tetragonal ordered FeS$_{0.5}$Se$_{0.5}$ in P4mm, No. 99, nanosheet, 3 layers by rev-vdW-DF2 (remark: doubtful) -> vacuum work function 5.0 eV